compound  space group  case  method  result
příbramite (CuSbSe2)  Pnma  -  r²SCAN+rVV10, an upper bound  polar well depth 0.0 meV atom⁻¹; polarization switching barrier 0.0 meV atom⁻¹
tetragonal CsIF  #139  -  r²SCAN+rVV10  magnetization M 0.00 μ_B/atom
rhombohedral Hf2BrCl  #160  temperature: 300  scattering in proportion to the density of states in PBE with spin-orbit coupling  S (undoped, T = 300 K, τ⁻¹ ∝ DOS) 80 uV/K
rhombohedral Ca7SCl12  #148  -  r²SCAN  V/N 29.2 Å^3/atom
cubic SrLaAuPb  #216  -  r²SCAN+rVV10  formation enthalpy -0.78 eV per atom
tetragonal potassium tetrafluoroaluminate  #127  -  r²SCAN+rVV10  wavenumber of the lowest optical phonon at the Γ point -46 cm^-1; highest Γ-point phonon frequency including LO–TO splitting 774 cm^-1
KMgP  P4/nmm  -  HSE06  theoretical minimum direct band gap 2.63 eV
NbO2(OCN)  Cm  -  r²SCAN, of the electrons alone  refractive index n 1.952; birefringence Δn 0.342
cubic Cu4Zn3Ge  #229  -  r²SCAN  V/N 12.8 Å^3/atom
monoclinic CoSiP3  #4  -  r²SCAN  density ρ 4.07 g cm⁻³; energy relative to the most stable decomposition products 135 meV atom⁻¹; E_coh per atom 4.20 eV per atom
monoclinic TbScTa2O8  #3  -  r²SCAN  optical dielectric constant 4.49; wavenumber of the lowest optical phonon at the Γ point 77 cm^-1; highest Γ-point phonon frequency including LO–TO splitting 826 cm^-1; average frequency of the IR-active modes 135 cm^-1
cubic Ba2PbBiO6  #225  -  r²SCAN, for the best-conducting or the mean polarisation  photon energy at which the interband ε2 reaches 1 for the best-conducting or the mean polarization 0.54 eV; energy of the first plasmon for the polarisation of highest conductivity or averaged over polarisations 1.72 eV
LiPdCuBe  P4/nmm  -  r²SCAN  minimum over directions of the r2SCAN phonon-limited resistivity ρ at 300 K 6.65 μΩ·cm; resistivity anisotropy ρ_max/ρ_min (r2SCAN) 1.24; electrical resistivity due to phonon scattering at 77 K, calculated with Ziman's formula and the r2SCAN functional 0.95 μΩ·cm; temperature coefficient of the phonon-limited resistivity at 300 K in r2SCAN 0.399 % per K; r2SCAN Drude scattering time τ at 300 K 14.8 fs; r2SCAN plasma frequency 6.82 eV
tetragonal La5AcIn2  #123  -  anisotropic Eliashberg theory in PBEsol  Tc (aniso. Eliashberg) 9.7 K
Na2TiMoO6  R-3  -  HSE06  formation enthalpy -2.35 eV per atom
hexagonal NaGaSn  #187  -  r²SCAN  V/N 23.2 Å^3/atom